Simulation summary

r2SCAN gives interstitial H in amorphous In-Ga-Sn-O with an In:Ga:Sn atomic ratio of 4:1:1 (155-atom model no. 5, E<sub>F</sub> = E<sub>CBM</sub>, chemical potential from ½H<sub>2</sub>) (remark: a learned potential made the glass; not checked against measurements) a minimum formation energy among the sites for charge +1 of -1.76 eV and a formation energy at the energetically preferred site for net charge -1, taking only the hydride form for the -1 state of 1.51 eV.

r2SCAN predicts that interstitial H in amorphous In2O3 (in cells of 150 atoms) (150-atom sample no. 5, Fermi level at the conduction band minimum, against ½H2) (remark: a learned potential made the glass; not checked against measurements; the trap may ionise in a larger cell) has a lowest formation energy over all sites for a hydroxyl next to two trapped electrons at charge -1 of 1.51 eV.